HfWO$_{4}$ (hafnium tungsten oxide) (space group Cmmm) / r2SCAN meta-GGA / V/N 11.9 Å³ per atom